When a sheet of Pt3CdSe4 is calculated with HSEsol, the calculated bandgap is 1.10 eV.
When ordered Na<sub>0.75</sub>Li<sub>0.25</sub>Br (P-43m) is calculated with PET-OMAD-S (machine-learned potential), the volume is 32.0 A^3/atom.
We ran PBE on Rb4ZrSe4 (P-43m) (+2% biaxial strain in the (110) plane, other dimensions held) and found that its conduction-band effective mass is 0.46 m₀.
When CoPd<sub>6</sub>Si (P4/mmm) is calculated with LDA, the net magnetization is 0.00 Bohr magnetons per atom.
We ran r2SCAN on chalcostibite-type CuSbSe<sub>2</sub> (remark: doubtful) and found that its conduction-band effective mass is 0.28 m₀.
When B2 CoFe (Pm-3m) (-1% biaxial strain in the (001) plane) is calculated with SevenNet-l3i5 (machine-learned potential) (remark: without LO-TO splitting), the highest-frequency Γ mode without LO–TO splitting is 180 1/cm.
When fluorite-type CoSi2 (Fm-3m) (+2% uniaxial strain along [111]) is calculated with LDA (VWN), the near-Fermi-level density of states (DOS, window half-width ≈ 0.2 eV) is 0.359 states/eV per atom and the Fermi-surface average of v<sub>F</sub> is 7.175 10⁵ m/s.
When Sc<sub>3</sub>GaO<sub>6</sub> (R3) (10 GPa) is calculated with PBE0, the calculated bandgap is 6.86 eV.